Computed values

Crystal  Case  Method  Remark  Result
WO3(001) (monoclinic, clean surface)  ordered monolayer of the sulfonic acid C8H18O3S (R-SO3H → RSO3* + H*, R = octyl, H* on a surface anion), 3.69 × 10¹⁴ molecules/cm², 2 per cell  r2SCAN+rVV10 on rev-vdW-DF2 geometries  not checked against measurements  SAM formation energy per molecule vs the unfunctionalized surface and gas-phase precursor (negative if exothermic) -1.96 eV
(110) face of bare molybdenum  ordered monolayer of the thiol C8H18S (R-SH → RS* + ½ H2, R = octyl), 3.58 × 10¹⁴ molecules/cm², 1 per cell  optB88-vdW on rev-vdW-DF2 geometries  not checked against measurements  SAM formation energy per molecule vs the unfunctionalized surface and gas-phase precursor (negative if exothermic) -3.31 eV
HfO2(001) (monoclinic, clean surface)  ordered monolayer of the amine C12H27N (R-NH2 → RNH2*, R = dodecyl), 3.79 × 10¹⁴ molecules/cm², 1 per cell  rev-vdW-DF2  not checked against measurements  SAM formation energy per molecule vs the unfunctionalized surface and gas-phase precursor (negative if exothermic) -2.50 eV; SAM formation energy per area vs the unfunctionalized surface and gas-phase precursor (favorable when negative) -9.5 eV/nm²
(111) face of bare copper  ordered monolayer of the thiol C12H23F3S (R-SH → RS* + ½ H2, R = 12,12,12-trifluorododecyl), 4.55 × 10¹⁴ molecules/cm², 1 per cell  optB88-vdW on rev-vdW-DF2 geometries  not checked against measurements; without the metal adatoms that real thiolates bind  SAM formation energy per molecule vs the unfunctionalized surface and gas-phase precursor (negative if exothermic) -2.54 eV
(0001) face of bare cobalt  ordered monolayer of the amine C18H39N (R-NH2 → RNH2*, R = octadecyl), 3.81 × 10¹⁴ molecules/cm², 1 per cell  rev-vdW-DF2  not checked against measurements  SAM formation energy per molecule vs the unfunctionalized surface and gas-phase precursor (negative if exothermic) -2.21 eV; SAM formation energy per area vs the unfunctionalized surface and gas-phase precursor (favorable when negative) -8.4 eV/nm²; WF of the uncoated surface 5.22 eV
(0001)-oriented α-Al2O3 with a hydroxylated surface (15.3 bridging OH sites/nm²)  ordered monolayer of the silanetriol C2H8O3Si (O-H* + R-Si(OH)3 → O-Si(OH)2R* + H2O, R = ethyl), 3.41 × 10¹⁴ molecules/cm², 2 per cell  rev-vdW-DF2  not checked against measurements; the silanes aren't cross-linked  SAM formation energy per molecule vs the unfunctionalized surface and gas-phase precursor (negative if exothermic) -0.68 eV; SAM formation energy per area vs the unfunctionalized surface and gas-phase precursor (favorable when negative) -2.3 eV/nm²
adsorbate-free anatase TiO2(101)  ordered monolayer of the carboxylic acid C9H18O2 (R-COOH → RCOO* + H*, R = octyl, H* on a surface anion), 5.17 × 10¹⁴ molecules/cm², 2 per cell  r2SCAN+rVV10 on rev-vdW-DF2 geometries  not checked against measurements  SAM formation energy per molecule vs the unfunctionalized surface and gas-phase precursor (negative if exothermic) -1.91 eV
(0001) face of bare ruthenium  ordered monolayer of the carboxylic acid C13H10O2 (R-COOH → RCOO* + ½ H2, R = biphenyl-4-yl), 3.17 × 10¹⁴ molecules/cm², 1 per cell  r2SCAN+rVV10 on rev-vdW-DF2 geometries  not checked against measurements  SAM formation energy per molecule vs the unfunctionalized surface and gas-phase precursor (negative if exothermic) -2.05 eV; WF of the uncoated surface 5.17 eV
bare TiN(100) surface  ordered monolayer of the amine C8H19N (R-NH2 → RNH2*, R = octyl), 4.48 × 10¹⁴ molecules/cm², 2 per cell  rev-vdW-DF2  not checked against measurements  SAM formation energy per molecule vs the unfunctionalized surface and gas-phase precursor (negative if exothermic) -1.41 eV; SAM formation energy per area vs the unfunctionalized surface and gas-phase precursor (favorable when negative) -6.3 eV/nm²; WF of the uncoated surface 3.19 eV
(110) face of bare tungsten  ordered monolayer of the thiol C10H5F17S (R-SH → RS* + ½ H2, R = 1H,1H,2H,2H-perfluorodecyl), 3.54 × 10¹⁴ molecules/cm², 1 per cell  rev-vdW-DF2  not checked against measurements  SAM formation energy per molecule vs the unfunctionalized surface and gas-phase precursor (negative if exothermic) -3.04 eV; SAM formation energy per area vs the unfunctionalized surface and gas-phase precursor (favorable when negative) -10.8 eV/nm²; WF of the uncoated surface 5.07 eV
bare Cu2O(111) surface  ordered monolayer of the amine C10H6F17N (R-NH2 → RNH2*, R = 1H,1H,2H,2H-perfluorodecyl), 2.15 × 10¹⁴ molecules/cm², 2 per cell  rev-vdW-DF2  not checked against measurements; a non-stoichiometric surface may be more stable; includes a rearrangement of the surface  SAM formation energy per molecule vs the unfunctionalized surface and gas-phase precursor (negative if exothermic) -2.25 eV; SAM formation energy per area vs the unfunctionalized surface and gas-phase precursor (favorable when negative) -4.8 eV/nm²
ZrO2(-111) (monoclinic, clean surface)  ordered monolayer of the amine C12H27N (R-NH2 → RNH2*, R = dodecyl), 4.51 × 10¹⁴ molecules/cm², 2 per cell  r2SCAN+rVV10 on rev-vdW-DF2 geometries  not checked against measurements  SAM formation energy per molecule vs the unfunctionalized surface and gas-phase precursor (negative if exothermic) -1.99 eV